compound  symmetry  case  method  remark  result  experimental value
SrInP  -  (100) slab, approximately 7 Å thick, indexed in the unit cell of the ordered structure  PBEsol  -  a-axis lattice constant 4.708 Å; b-axis lattice constant 9.271 Å; nearest-neighbor distance averaged over all atoms 2.628 Å; out-of-plane distance between the outermost atoms 5.719 Å  -
RuRh3  P63/mmc  (0001) surface, 8.6 Å film  HSE06  -  vacuum work function 5.2 eV  -
YScAgIn  #216  neutral In on the Ag site (InAg), 32-atom supercell  r²SCAN  -  mean radial displacement of the defect's first coordination shell (positive outward) 0.040 Å; maximum change in position of a host atom 0.043 Å  -
Ca<sub>2</sub>NiCuSn<sub>4</sub>  #38  -  r²SCAN+rVV10  -  near-Fermi-level density of states (DOS, window half-width ≈ 0.2 eV) 0.354 states/eV per atom  -
Sn<sub>3</sub>Ge<sub>2</sub>S<sub>5</sub>Se<sub>5</sub>  #8  -  r²SCAN+D3(BJ)  -  a-axis lattice constant 22.40 Å; b-axis lattice constant 3.654 Å; c-axis length 8.803 Å; calculated density 5.007 g/cm3; nearest-neighbor distance averaged over all atoms 2.534 Å; interaxial angle β in the conventional cell 103.5 °  -
BaCu3O4  Cmmm  Sb substituting for Cu (site 2 of 2), 1 in 12  HSE06  doubtful: the cells may be in different spin or electronic states, so their differences needn't come from the stated change  calculated width of the largest electronic gap close to E<sub>F</sub> 2.152 eV; calculated HOMO-LUMO gap 0.000 eV  -
Zr<sub>2</sub>TiGeO<sub>8</sub>  #65  (1 0 0) slab, 9.9-Å-thick slab  MACE-MPA-0 (machine-learned potential)  -  specific surface energy 0.7 J m-2  -
geikielite (MgTiO3)  R-3  Mo substituting for Ti, 1 in 8  vdW-DF-cx  -  calculated width of the largest electronic gap close to E<sub>F</sub> 2.777 eV; calculated HOMO-LUMO gap 0.000 eV  undoped MgTiO3 (R-3): band gap 3.7 eV (298 K)